LDA predicts that a (100)-oriented surface of NbRh in Pmma (13.6 Å thick layer) has an average DOS within approximately ±0.2 eV of the Fermi level of 0.750 states/eV per atom. N12 predicts that Sc2Pt4AlSi in Amm2 has an average DOS within approximately ±0.4 eV of the Fermi level of 0.359 states/eV per atom. LDA predicts that Sr5CaAs4P2 in Amm2 (remark: doubtful: it includes the strain energy of another functional's geometry) has a mixing enthalpy with respect to P-62m Ca3As2P and P-62m Sr3As2P of 6.137 meV atom⁻¹. r2SCAN predicts that the (110) surface of AuNiSb in F-43m (6.4 Å film) has a surface energy σ of 0.93 J m⁻². r2SCAN predicts that La2Y3SbO8I2 in I4mm has a direction-averaged hole mass m_h (harmonic mean) of 2.698 m₀ and a mixing enthalpy with respect to P4/mmm LaY2O4I and P4/mmm LaSb2O4I of -36.29 meV atom⁻¹. r2SCAN predicts that ZrTaRu in I4mm has a ΔE_f of -0.41 eV per atom. PBEsol predicts that KGeF2Cl in P2_1/m has a frequency of the lowest Γ-point optical mode (negative values denote imaginary frequencies) of 37.53 cm⁻¹. r2SCAN gives BaNiRuGe2 in I-4m2 a length of lattice vector a of 4.054 Å and a c-axis length of 12.67 Å. HSE06 predicts that a neutral Cu-on-Ga antisite (site 3 of 3) in Sr2IrCu3Ga4 in P-4m2 (30-atom cell, from the pure elements) (remark: doubtful: it includes the strain energy of another functional's geometry) has a formation energy E_f of 1.24 eV. r2SCAN gives a (100)-oriented surface of LaFeGe3 in I4mm (8.6 Å thick layer) (remark: doubtful: the cells may be in different spin or electronic states, so their differences needn't come from the stated change) an average DOS within approximately ±0.2 eV of the Fermi level of 0.418 states/eV per atom. HSE06 gives the (001) surface of TaNi4P2 in P42/mnm (7.0 Å film) an average DOS within approximately ±0.2 eV of the Fermi level of 0.393 states/eV per atom. HSE06 gives chalcopyrite-type zinc germanium phosphide a calculated max. energy gap near E_F of 1.931 eV and a calculated energy gap between occupied and unoccupied states of 1.931 eV. In experiments on it, the band gap is 2.1 eV (chalcopyrite). HSE06 predicts that a (11-20)-oriented surface of ordered RhZn2Ge0.5Si0.5 in P-6m2 (4.1 Å thick layer) has an average DOS within approximately ±0.2 eV of the Fermi level of 0.497 states/eV per atom. r2SCAN predicts that a neutral Pt vacancy in PtPd4Cu3 in Pmma (32-atom cell, from the pure elements) has a formation energy E_f of 1.44 eV. r2SCAN gives Ba8Sr6Ir in R-3 a volume per atom of 58.5 Å3/atom. PBEsol predicts that NiPt7Al4 in Pm has a ΔE_f of -0.83 eV per atom. r2SCAN gives Zr3Ti3C2N4 in Pmm2 a length of lattice vector a of 3.153 Å, a cell length b of 4.478 Å and a c-axis length of 9.474 Å. HSE06+D3(BJ) predicts that a freestanding sheet of NbMoSe3Te in Pmn2_1 (number of layers: 2) has an average DOS within approximately ±0.2 eV of the Fermi level of 0.543 states/eV per atom. PBEsol gives a (100)-oriented surface of MoNiSi in Pnma (8.9 Å thick layer) an E_vac − E_F of 4.85 eV. PBEsol gives VCu2 in I4/mmm a volume per atom of 11.8 Å3/atom. r2SCAN gives a neutral titanium-site vacancy (V_Ti) in Ti2FeIr in P4/mmm (vs. pure elements, 32 atoms/cell) (remark: doubtful) a formation energy E_f of 3.17 eV. r2SCAN gives CaZnAsH in R-3m a ΔE_f of -0.81 eV per atom. LDA gives the (100) surface of Pd8SbP2 in C2/m (3.5 Å film) (remark: doubtful: it includes the strain energy of another functional's geometry) a surface energy σ of 1.79 J m⁻². PBEsol predicts that the (100) surface of BaTiNiAs2 in I-4m2 (12.0 Å film) has a highest spin magnetic moment among all atomic sites of 0.514 μ_B.